O<sub>3</sub> on the bare Ta-terminated θ-TaN(0001) surface, coverage 1.12 per nm², reacted: split into 3 × O (on Ta), 2 O-O bonds opened by vdW-DF2 (remark: the surface is metastable, as it has a lower form) → shortest bond length between an O atom of the adsorbate and an Ta atom of the surface 2.04 Å
acetylacetone (enol) adsorbed on bare Ta(110), coverage 0.81 per nm², intact by vdW-DF2 → shortest bond length between an O atom of the adsorbate and an Ta atom of the surface 2.18 Å